{"formula": "CaO4Ti2", "sg": "Cmcm, orthorhombic", "case": "manganese substituting for titanium (MnTi), site fraction 1/12", "xc": "DFT (r2SCAN)", "ΔE_sub [eV]": 1.78}